Calculations on neutral interstitial hydrogen in O₆Sc₂SrTi [Pmn2₁] (40-atom cell, from the pure elements) with HSE06 hybrid DFT yield a defect formation enthalpy ΔHf of 0.79 eV.
With rev-vdW-DF2, we obtain for In substituting for Te (next to 3 As) in Ge2As2Te5 [P-3m1] (1 in 20) a calculated HOMO-LUMO energy gap ΔEHL of 0.000 eV.
With vdW-DF-cx, we obtain for the (110) surface of Co2Cu5 [I4/mmm] (8.8 Å film) an E_vac − EF of 4.40 eV.
With r2SCAN+rVV10, we obtain for Cu₅NiPt [P1] a calculated band gap Eg of 0.00 eV.
With r2SCAN meta-GGA, we obtain for the (100) face of CdK₂S₄Sn [C2] (10.6 Å film) an ionisation energy of 5.97 eV.
With rev-vdW-DF2, we obtain for ordered PbSnMg₀.₅Cd₀.₅Se₃ [C2] (remark: doubtful: it includes the strain energy of another functional's geometry) an alloy formation enthalpy from the Imm2 parent compounds PbSnCdSe₃ and PbSnMgSe₃ of -0.610 meV atom⁻¹.
With HSE06 hybrid DFT, we obtain for a neutral B vacancy (site 1 of 2) in Al3B2As5 [R3m] (70-atom cell, from the pure elements) (remark: doubtful: it includes the strain energy of another functional's geometry) a defect formation enthalpy ΔHf of 1.61 eV.
Calculations on a nickel atom occupying a zinc lattice site (next to 4 Ge and 8 Pt) in GeMgPt₄Zn₂ [P4/mmm] (12.5% Ni) with vdW-DF-cx yield a DOS near EF (about ±0.4 eV) of 0.286 states/eV per atom.
Calculations on the (110) face of Br₃KSr [Cmcm] (12.6 Å film) with HSE06 hybrid DFT yield an average nearest-neighbor distance of 3.038 Å, a distance between the top and bottom atomic planes of the slab of 11.32 Å and a shortest nearest-neighbor distance of 2.921 Å.
With HISS, we obtain for a neutral magnesium antisite on the aluminum site (site 2 of 3) in Al₉Mg₅ [R3̄m] (56-atom cell) a DOS near EF (about ±0.4 eV) of 0.353 states/eV per atom.
Calculations on the (001) face of AgMg₆Pt₅ [P2/m] (6.8 Å film) with r2SCAN+D3(BJ) yield a calculated band gap Eg of 0.00 eV.
With r2SCAN meta-GGA, we obtain for the (100) surface of SrAu2Al2 [P4/nmm] (4.4 Å film) a surface formation energy of 0.93 J m-2.
Calculations on a nanosheet of indium(III) telluride [C2/m] (1 layer) with optPBE-vdW yield an ionisation energy of 5.00 eV.
With r2SCAN meta-GGA, we obtain for Ba₃BiCl₃Sb₂Sr₃ [Cm] an E_f of -1.82 eV atom⁻¹.
Calculations on GeMgSb₂ [I4̄2d] with PET-OMat-S+D3(BJ) (machine-learned potential) yield an E_f of 0.01 eV atom⁻¹.
With HISS, we obtain for S substituting for N in In5N2As3 [Cm] (1 in 6) a DOS near EF (about ±0.4 eV) of 0.099 states/eV per atom.
With DFT (PBEsol), we obtain for the (001) face of AsLaP [P2₁/c] (10.1 Å film) (remark: doubtful) an E_vac − EF of 3.32 eV.
With r2SCAN+rVV10, we obtain for the (100) face of GeLaNNi [P4/nmm] (3.8 Å film) an E_vac − EF of 2.97 eV.
Calculations on the (0001) face of Fe₃Ni [R3̄m] (6.5 Å film) with HISS yield a calculated band gap Eg of 0.00 eV.
With DFT-LDA, we obtain for the (112̄0) face of Au₂BiCu₂Sn₃ [P3m1] (6.4 Å film) an E_vac − EF of 4.47 eV.
Calculations on a nanosheet of ordered Hf₀.₆Zr₀.₄S₀.₄Se₁.₆ [Cm] (2 layers) with rVV10 yield a mh* (harmonic average over directions) of 0.198 m_e.
Calculations on the (110) surface of MgSc4Al5 [P4/mmm] (6.7 Å film) with HSE06 hybrid DFT yield an E_vac − EF of 3.99 eV.
Calculations on GeSi₅ [P2/c] with DFT-LDA yield a volume per atom of 20.0 Å³/atom.
With r2SCAN+D3(BJ)-ATM, we obtain for the (010) face of As₃B₂In₂P [Cm] (3.7 Å film) a surface formation energy of 0.34 J m-2.